Simulation summary

* Ir3Ru3Nb2 (space group Pmmm, No. 47): r²SCAN (remark: metallic, and in good metals electrons carry most of the heat) K/G 1.89, longitudinal wave speed cL 5.95 km/s, transverse sound velocity 3.31 km/s, average sound velocity 3.69 km/s, characteristic Debye temperature Θ 449 K, minimum phonon thermal conductivity 1.2 W/(m·K)
* InCuZrHf (space group P4mm, No. 99): r²SCAN unscreened Drude plasma frequency ħω_p 3.56 eV, smallest principal Drude plasma energy ħω_p 3.27 eV, lowest plasmon frequency 14.33 eV, −ε1/ε2 at 633 nm 0.22, absorptance averaged over the solar spectrum in the opaque limit 42 %, visible light transmission (VLT) through a 10 nm film 31 %
* Pt3CoMn (space group Cmcm, No. 63): r²SCAN N(EF) 0.54 per eV per atom
* Ba(IO3)2·H2O (space group C2/c, No. 15): r2SCAN shifted to the HSE06 gap refractive index for 589 nm light polarised parallel to the b-axis 1.83, refractive index for 589 nm light polarised at an angle of 24° to the a-axis 1.86, refractive index n for 589 nm light polarised at 65° to the c axis 1.96
* SnGa5Mg7 (space group Imm2, No. 44): r²SCAN ε1 at 633 nm -33, dielectric loss factor ε″ at 633 nm wavelength 21
* Zr5Ta (space group Cm): r²SCAN N(EF) with SOC 0.97 per eV per atom, cohesive energy with SOC 5.80 eV/atom
* Cr3Ba8N8 (space group C2/m, No. 12): r²SCAN compression modulus 48 GPa
* VBaCsO4 (space group Pnma, No. 62): r²SCAN electronic band gap at the r2SCAN level without SOC 4.42 eV
* CoRbBr2F (space group P21/m, No. 11): HSE06 calculated min. direct gap 4.22 eV
* PuCe4S10 (space group I4/m, No. 87): r²SCAN conduction-band density-of-states effective mass 23 m_0, Nc at 300 K 2.7e+21 cm^-3, energy difference from the first conduction band to the next with the same spin 0.00 eV, hole effective mass 1.1 m_0, density-of-states mass md* for holes 4.0 m_0, effective density of states at the valence band edge at 300 K 2e+20 cm^-3
* Sc4La2Si3O2 (space group I4/mmm, No. 139): r²SCAN mean Bader atomic volume of lanthanum 25.0 Å^3, mean Bader atomic volume of scandium 11.0 Å^3, mean Bader atomic volume of silicon 32.9 Å^3, mean Bader atomic volume of oxygen 13.4 Å^3
* ScRuAl (space group I4mm), 99Ru Mössbauer spectrum: r²SCAN δ(Ru) relative to metallic Ru -0.29 mm/s, quadrupolar coupling constant at the Ru nucleus -0.29 mm/s, EFG Vzz (Ru) -3.72 ×10²¹ V/m², asymmetry parameter of the electric field gradient at Ru 0.00